Calculated properties

LaSb₃O₉ (space group C222₁) by GGA-PBEsol -> density 4.715 g/cm³, mean distance to the nearest neighbour 1.913 Å, lattice constant a 9.458 Å, lattice constant b 12.23 Å, lattice constant c 7.894 Å, mean distance from the Sb site to its 4 nearest neighbours 1.901 Å
Mo₃WS₈ (space group Pmm2), -1.5% biaxial strain in the (010) plane by PBE+D3(BJ) -> lattice constant a 3.103 Å, lattice constant b 12.15 Å, lattice constant c 5.374 Å, density 5.970 g/cm³, mean distance to the nearest neighbour 2.391 Å, shortest distance from W to its first shell of neighbours 2.391 Å
Ti₄CN₃ (space group C2/m) by MACE-MPA-0 (machine-learned potential) -> volume 9.6 Å³/atom
hafnium silicate (HfSiO₄) (space group F4̄3m) by PBE0 -> calculated band gap 7.10 eV [experiment: HfSiO4 (amorphous): band gap 6.0 eV]
GST (Ge₂Sb₂Te₅) (space group Cm) by PET-OMat-S (machine-learned potential) -> formation energy -0.08 eV/atom [experiment: Ge2Sb2Te5 (layered tetradymite-like, P-3m1): formation enthalpy -96.16 kJ/mol (298 K, silver-saturated, extrapolated from 455-505 K, EMF of galvanic cells)]
BaInAs (space group P63/mmc) by PET-OMAD-S (machine-learned potential) (remark: without LO-TO splitting) -> highest zone-center phonon 163 cm-1
In2CuSn (space group P3m1) by GGA-PBE -> lattice constant a 3.462 Å, lattice constant c 9.174 Å, density 7.184 g/cm³, mean distance to the nearest neighbour 2.888 Å
ZnMg₂O₃ (space group I4/mmm), -1.6% biaxial strain in the (001) plane by GGA-PBEsol -> hole mass (harmonic mean over directions) 0.798 m_e, energy relative to the unstrained cell 5.054 meV/atom, mean in-plane stress, positive in tension -5.473 GPa